At the dielectric-dependent range-separated hybrid r2SCAN level, free-standing hexagonal BN monolayer with one B atom replaced by Cu (remark: such values missed their lab check) shows a (-1/0) acceptor level above the valence band of 4.11 eV and a vacuum-referenced (0/-1) charge transition level of -3.74 eV.
According to r2SCAN+rVV10 with HSE06 band edges + a hydrogenic model with r2SCAN's band mass, gadolinium incorporated on the germanium sublattice in rhombohedral GeTe (remark: spin-orbit coupling matters here, and is left out; this method missed its lab check; 4f levels left out) has a (0/+1) donor level above the valence band of 0.72 eV and a (0/+1) donor level below the conduction band of 0.00 eV.
At the G0W0 from r2SCAN + r2SCAN relaxation energies level, a substitutional Rh impurity at the Zr site (Rh_Zr) in tetragonal ZrO2 (remark: less sure for a partly filled d or f shell; the host's gap may be too narrow; not converged with the cell's size; not checked against measurements) shows a (-1/0) acceptor level above the valence band of 2.72 eV, a (-3/-1) transition level above the valence band of 3.82 eV and a (-5/-3) transition level above the valence band of 4.99 eV.
According to r2SCAN+rVV10 with spin–orbit coupling, free-standing 1T-SnS2 monolayer with Si at the S site (remark: the same atoms are lower as another defect; such values missed their lab check) has a (+1/+2) double donor level above the valence band of 0.70 eV, a (+1/+2) double donor level below the conduction band of 1.25 eV and a vacuum-referenced (+2/+1) charge transition level of -6.41 eV.
At the r2SCAN level, an interstitial Ga in organosilicate glass (SiCOH) with a methyl-to-Si ratio of 1 (averaged over the lowest-energy site in each cell) (remark: not checked against measurements; the glass is a bond-switching model; inside a band) shows a (+1/+2) double donor level above the valence band of -0.54 eV.
At the dielectric-dependent range-separated hybrid r2SCAN level, O2 occupying one selenium site in suspended monolayer InSe (remark: such values missed their lab check) shows a (-2/0) transition level above the valence band of 2.96 eV, a (-2/0) transition level below the conduction band of 0.21 eV and a vacuum-referenced (0/-2) charge transition level of -3.98 eV.
At the HISS level, a substitutional Zn impurity at the La site (Zn_La) in A-La2O3 (total spin moment of 3 μB in the +2 charge state and 2 μB in the +1 charge state) (remark: the same atoms are lower as another defect; the spin is unsure; the host itself traps this carrier about as well; this method missed its lab check) shows a (+1/+2) double donor level above the valence band of 1.08 eV and a (+1/+2) double donor level below the conduction band of 4.81 eV.
At the DD-RSH-CAM level, a substitutional S impurity at the O site (S_O) in hafnon (HfSiO4) shows a (+2/+4) transition level above the valence band of 2.41 eV, a (+2/+4) transition level below the conduction band of 6.45 eV, a (0/+2) transition level above the valence band of 2.80 eV, a (0/+2) transition level below the conduction band of 6.06 eV, a (-2/0) transition level above the valence band of 7.32 eV and a (-2/0) transition level below the conduction band of 1.55 eV.
According to HSE06 + a hydrogenic model with r2SCAN's band mass, a substitutional Cl impurity at the S site (Cl_S) in Ge4Se3S (P-1) (atomically ordered alloy) (remark: this method missed its lab check) has a (0/+1) donor level above the valence band of 1.45 eV and a (0/+1) donor level below the conduction band of 0.01 eV.
According to G0W0 from r2SCAN + r2SCAN relaxation energies, a substitutional Cr impurity at the Al site (Cr_Al) in InAl7N8 (Cm) (chemically ordered alloy, 4b site, 4 N neighbors, mean bond length 1.89 Å) (remark: less sure for a partly filled d or f shell; a charge may not be stable; an unsure finite-size correction; the host's gap may be too narrow; not converged with the cell's size; not checked against measurements) has a (+2/+3) triple donor level above the valence band of 0.20 eV.
According to r2SCAN with HSE06 band edges + a hydrogenic model with r2SCAN's band mass, Sc on Zn's site in wurtzite ZnO (P63mc) (remark: less sure for a partly filled d or f shell; the host's gap may be too narrow; this method missed its lab check) has a (0/+1) donor level above the valence band of 2.51 eV and a (0/+1) donor level below the conduction band of 0.03 eV.
At the HSE06 level, an interstitial Ni atom (Ni_i) in wurtzite GaN (P6_3mc) (total spin moment of 1 μB in the +1 charge state and 0 μB in the 0 charge state) shows a (0/+1) donor level above the valence band of 2.38 eV and a (0/+1) donor level below the conduction band of 0.83 eV.